Simulation summary

YAlSi (Cmcm), (100) face, 4.0 Å thick layer by GGA-PBEsol → DOS within ~0.2 eV of EF 0.491 states/eV per atom